{"compound": "splitting of adsorbed N2 into 2 adsorbed nitrogen atoms on the molybdenum (321) surface carrying 12.6 NH species per square nanometer", "system": "A = 1.11 nm²", "method": "rev-vdW-DF2", "remark": "this method missed its lab check on clean surfaces' barriers; the barrier may be too high, as the path starts above the reactants' lowest state; the layer rearranges into a higher form than its reference, and a lower one may exist; any barrier to entering the layer is left out", "energy of the transition state relative to the gas-phase reactant [eV]": 0.20}